formula & case & method & remark & ΔE of ligand uptake [eV] \\
\hline
NiCl2(10-14) with one added NiCl2 unit & reaction NiI* + Cl* + HI(g) → NiI2* + HCl(g) at the added Ni atom (originally bonded to 4 Cl), 1.44 nm² cell & HSE06-D3(BJ)//r2SCAN+rVV10 & not checked against measurements; a lower magnetic state may exist & -0.18 \\
six-coordinate site of α-AlF3(01-12) & reaction AlBr2* + F* + HBr(g) → AlBr3* + HF(g) at a top Al atom (originally bonded to 6 F), cell area 1.92 nm² & RPBE//r2SCAN+rVV10 & not checked against measurements; a state may be metastable & 1.52 \\
fluorinated anatase TiO2(101) at 10.3 F/nm² & reaction Ti* + F* + H(Me2amd)(g) → Ti(Me2amd)* + HF(g) (Me2amd = N,N'-dimethylacetamidinate) at a top Ti atom (originally bonded to 4 O and 2 F), cell area 1.16 nm² & HSE06-D3(BJ)//r2SCAN+rVV10 & not checked against measurements & 0.22 \\
GaF3(01-12) at its fivefold site & reaction Ga(tfac)* + F* + Htfac(g) → Ga(tfac)2* + HF(g) (tfac = trifluoroacetylacetonate) at a top Ga atom (originally bonded to 5 F), 2.01 nm² cell & r2SCAN+rVV10 & not checked against measurements; a state may be metastable & 0.52 \\
fluorinated monoclinic ZrO2(-111), with 18.0 F per nm² & reaction Zr* + F* + H2O(g) → Zr(OH)* + HF(g) at a top Zr atom (originally bonded to 6 F; already out on the surface, 6.4 Å from its lattice site), in a rebuilt form of the surface, 1.33 nm² cell & RPBE//r2SCAN+rVV10 & not checked against measurements; includes a rearrangement of the surface; the surface has many rebuilt forms, and lower ones may exist; the surface is metastable, as it has a lower form & 2.36 \\
HfF4(100) with a single extra HfF4 formula unit & reaction Hf(C2H5)3* + F* + C2H6(g) → Hf(C2H5)4* + HF(g) at the added Hf atom (originally bonded to 6 F), cell area 1.52 nm² & r2SCAN+rVV10 & not checked against measurements & 3.14 \\
CuCl surface with (110) orientation & reaction Cu* + TMEDA(g) → Cu(TMEDA)* (TMEDA = tetramethylethylenediamine) at a top Cu atom (originally bonded to 3 Cl), cell area 1.60 nm² & HSE06-D3(BJ)//r2SCAN+rVV10 & not checked against measurements; the whole slab distorted, so it may not be the real surface & -1.09 \\
ScF3(100), fivefold site & reaction Sc(CH3COO)* + F* + CH3COOH(g) → Sc(CH3COO)2* + HF(g) at a top Sc atom (originally bonded to 5 F), cell area 1.62 nm² & RPBE//r2SCAN+rVV10 & not checked against measurements; a state may be metastable; includes a rearrangement of the surface & 0.68 \\
NiF2 surface with (110) orientation & reaction NiI* + F* + SiI4(g) → NiI2* + SiFI3(g) at a top Ni atom (originally bonded to 5 F), cell area 1.20 nm² & RPBE//r2SCAN+rVV10 & not checked against measurements & 0.03 \\
fluorinated α-Al2O3(0001) with 15.3 F/nm² & reaction Al(SCH3)* + F* + CH3SH(g) → Al(SCH3)2* + HF(g) at a top Al atom (originally bonded to 3 O and 3 F), cell area 1.37 nm² & HSE06-D3(BJ)//r2SCAN+rVV10 & not checked against measurements; a state may be metastable & 1.66 \\